Simulation summary

At the DFT-HSE06 level, carbon substituting for oxygen near the interface of amorphous SiO$_{2}$ on amorphous InGaZnO$_{4}$ (within non-crystalline InGaZnO$_{4}$, 4.0 Å from interface no. 1) (remark: one site in one model; one charge is only metastable; includes a wider rearrangement of the stack; an unsure charge correction; this method missed its lab check) shows an E$_{t}$ − E$_{v}$ (+6/+5), a-InGaZnO$_{4}$ of 4.75 eV.